Simulation summary

crystal & symmetry & functional & energy of formation [eV per atom] \\
\hline
CeCmO$_4$ & No. 141 & r²SCAN & -3.36 \\
Ni$_3$Pt$_6$AuB & No. 63 & r²SCAN & -0.04 \\